diffusion of the interstitial F along the (131) twin boundary in C54 TiSi2 (with a the shortest axis and c the longest) was studied in DFT-r2SCAN (remark: not checked against measurements; some host atoms leave their sites in the lowest form), where its defect segregation energy with respect to bulk TiSi2 (negative = bound) equals -1.01 eV.